{"formula": "formation of [Hg(C3H4N2)(H2O)5]²⁺ from [Hg(H2O)6]²⁺ and C3H4N2 in aqueous solution with release of H2O", "case": "ligand, in any protonation state: imidazole", "xc": "ωB97M-V/SMD//B3LYP-D4 with no outer waters", "remark": "this method missed its lab check; the method's mean absolute error on like measurements is 8.1 log units", "decadic logarithm of the complexation constant at 25 °C": 7.7, "standard Gibbs energy of reaction (ΔrG°) at 25 °C [kJ mol⁻¹]": -44.0}
{"formula": "C", "sg": "Fd-3m", "case": "Cd on C's site, in the growth that favours it most, with chemical potentials relative to the elements of 0 eV for Cd and 0.12 eV for C", "xc": "r2SCAN with HSE06 band edges", "remark": "not converged with the cell's size; not checked against measurements", "formation energy in the +2 charge state with the Fermi level at the valence band maximum [eV]": 13.92, "formation energy in the +1 charge state with the Fermi level at the valence band maximum [eV]": 14.05, "formation energy in the 0 charge state with the Fermi level at the valence band maximum [eV]": 15.84, "formation energy in the -1 charge state with the Fermi level at the valence band maximum [eV]": 18.54, "formation energy in the -2 charge state with the Fermi level at the valence band maximum [eV]": 22.23, "formation energy with the Fermi level at midgap [eV]": 15.84}